First-principles data

compound  system  theory  remark  result
reaction 3 AlH3(N(CH3)3)(g) + 1/2 [Cu(Me-amd)]2(g) → CuAl2(s) + AlH2(Me-amd)(g) + 3 N(CH3)3(g) + 7/2 H2(g)  Me-amd: N,N'-dimethylacetamidinate  r²SCAN+rVV10//rev-vdW-DF2  this method missed its lab check, putting depositions too far uphill  reaction free energy ΔG(T = 200 °C, pi = 1 bar for each gas) -4.31 eV; reaction free energy ΔG(T = 300 °C, pi = 1 bar for each gas) -4.82 eV; reaction free energy ΔG(T = 400 °C, pi = 1 bar for each gas) -5.34 eV
reaction Sc(Me-amd)3(g) + 3/2 [AlH(CH3)2]2(g) → Al3Sc(s) + 3 CH3CHNCH3(g) + 3/2 C2H4(g) + 3 HCN(g) + 3 H2(g) + 3 CH4(g)  Me-amd: N,N'-dimethylacetamidinate  RPBE//rev-vdW-DF2  this method missed its lab check, putting depositions too far uphill  reaction free energy ΔG(T = 200 °C, pi = 1 bar for each gas) -1.15 eV